Q: What does r2SCAN+rVV10 give for the tungsten (110) surface with a half-monolayer (2×1) oxygen overlayer in threefold hollow sites, after adsorption of 10.6 chlorine atoms per square nanometer (1.13 nm² supercell) (remark: a rebuilt layer, which a real surface needn't reach; from a provisional projection)?
A: The ICOHP before modification, averaged over the intact back bonds to the O and W neighbors of surface W that goes on to bind 1 added Cl is -2.67 eV and the ICOHP_avg of unbroken back bonds to O and W (modified surface, surface W bonded to 1 added Cl) is -2.71 eV.